Ta2O5 (amorphous, 4.7 surface OH per nm²), O atom (in C4H14N2OZr; bonded to H and Zr; accepting an H bond from O, donating an H bond to O) of the adsorbed product of the step O-Zr(NMe2)3* + H2O → O-Zr(NMe2)2(OH)* + HNMe2 (earlier: Zr(NMe2)4 binds at O-H and loses NMe2 as HNMe2), coverage 0.79 × 10¹⁴ cm⁻² by HSE06 ΔSCF on r²SCAN+rVV10 geometries (remark: not checked against measurements; one small patch, and a learned potential made the glass; the surface is metastable, as it has a lower form; one NMe2 had taken a further hydrogen beforehand, which the equation doesn't show; the product may have lower forms) => O 1s binding energy shift relative to O bonded to 2 H in gas-phase H2O -3.90 eV
HfO2 (amorphous) on WSe2 (monolayer), Hf atom (bonded to 6 O at 1.94 to 2.55 Å; 1.9 Å from the defect's centre; 2.4 Å into the amorphous HfO2 from the interface) at an O vacancy (charge 0; 4.2 Å into the amorphous HfO2 from the interface) in a stack by PBEsol ΔSCF on HSE06+D3(BJ) geometries (remark: atoms' shifts narrowly missed their lab check; one small model of the interface; the frozen core made Hf's shifts 21% too large in test molecules) => ΔBE (Hf 4f, same atom, with defect minus without) -0.42 eV, ΔEB^initial(Hf 4f) vs. the same atom without the defect -0.04 eV, ΔEB^final(Hf 4f), screening term only, vs. the same atom without the defect -0.38 eV
amorphous InZnO_x (In/Zn = 1/2), Zn atom (bonded to 4 O; 3.46 Å from the defect) at interstitial H (charge +1; as a hydroxyl; nearest metals Zn at 2.5 Å, In at 2.6 Å, Zn at 2.6 Å, Zn at 2.6 Å and In at 3.0 Å) by r²SCAN (remark: such values missed their lab check; a learned potential made the glass; includes a lasting rearrangement of the glass) => zinc-67 quadrupolar coupling C_Q -20.8 MHz, quadrupolar asymmetry parameter ηQ 0.76
amorphous Ga-Zn oxide (Ga:Zn = 2:1), O atom (bonded to 1 Ga and 3 Zn; 2.84 Å from the defect) at an O vacancy holding one H (charge +1; as H on metal; the missing O was bonded to 2 Ga and 2 Zn; nearest metals Zn at 1.9 Å, Ga at 1.9 Å, Zn at 2.4 Å, Ga at 2.4 Å and Zn at 3.4 Å) by r²SCAN (remark: such values missed their lab check; a learned potential made the glass) => ¹⁷O quadrupolar coupling constant C_Q 1.70 MHz, quadrupolar asymmetry parameter ηQ 0.38